Simulation summary

Q: What does r2SCAN meta-GGA give for Y$_3$InO$_6$ (Ia$\bar{3}$)?
A: The density is 5.47 g/cm³, the energy above competing phases is 30 meV/atom and the cohesive energy is 6.52 eV/atom.

Q: What does r2SCAN meta-GGA give for orthorhombic YF3 (Pnma)?
A: The density is 5.06 g/cm³, the energy above competing phases is -1051 meV/atom and the cohesive energy is 6.18 eV/atom.
Measurements on it find a density of 5.07 g/cm³ and a cohesive energy of 6.14 eV per atom (heats of formation).

Q: What does r2SCAN+U give for Li$_2$VF$_6$ (P4$_2$/mnm)?
A: The density is 3.19 g/cm³ and the energy above competing phases is -37 meV/atom.

Q: What does r2SCAN meta-GGA give for CoIn$_2$ (Fm$\bar{3}$m)?
A: The density is 7.96 g/cm³, the energy above competing phases is 141 meV/atom, the cohesive energy is 3.04 eV/atom and the states at Fermi level is 0.87 per eV per atom.
When CoIn2 (CuMg2 type, Fddd) is measured, the density is 8.68 g/cm³.

Q: What does r2SCAN meta-GGA give for PbSnSe$_2$ (R$\bar{3}$m)?
A: The density is 7.07 g/cm³, the energy above competing phases is 27 meV/atom and the cohesive energy is 3.31 eV/atom.

Task: estimate the r2SCAN meta-GGA result for MnS (P63/mmc).
Answer: density 4.24 g/cm³, energy above competing phases 30 meV/atom and cohesive energy 4.18 eV/atom
In the lab, MnS (Fm-3m) shows a cohesive energy of 4.03 eV per atom. In the lab, MnS (rock salt, Fm-3m) shows a density of 4.0546 g/cm³ (298 K, X-ray density).

Q: What does r2SCAN meta-GGA give for MgTiRh (P4/nmm)?
A: The density is 5.97 g/cm³, the energy above competing phases is -6 meV/atom, the cohesive energy is 4.55 eV/atom and the states at Fermi level is 0.50 per eV per atom.

Q: What does r2SCAN+U give for SrFe$_2$O$_4$ (P2$_1$/c)?
A: The density is 4.33 g/cm³ and the energy above competing phases is 2 meV/atom.